AM05 predicts that Ba6MgPbO2 [Fm-3m] has a mean density of states in a window of roughly ±0.2 eV centred on EF of 0.980 states/eV per atom.

HSE12 predicts that Ti5Ru6Al [Immm] has a mean density of states in a window of roughly ±0.4 eV centred on EF of 0.203 states/eV per atom.

r²SCAN gives NiPtAu2Ag4 [Pm] (+3% biaxial strain in the (001) plane) a mean density of states in a window of roughly ±0.2 eV centred on EF of 0.476 states/eV per atom, an E(ε) − E(0) of 18.04 meV/atom and an average in-plane stress (tensile positive) of 5.417 GPa.

PBEsol+SOC gives CrFeIr2 [Pmmm] (remark: doubtful) a net magnetic moment μ of 0.39 μB/atom.